Simulation summary

compound, symmetry, system, method, result
Ba2OS, Pmn2_1, -, r²SCAN+rVV10, specific heat at constant volume at 298 K 0.292 J g⁻¹ K⁻¹
MoSeS (molybdenum sulfide selenide), P-6m2, at 300 K, r²SCAN+rVV10, a-axis lattice thermal conductivity of a single 100 nm grain 29 W m⁻¹ K⁻¹; lattice contribution to the thermal conductivity along b within one grain of size 100 nm 29 W m⁻¹ K⁻¹; intragrain lattice thermal conductivity along c for a grain size of 100 nm 0.44 W m⁻¹ K⁻¹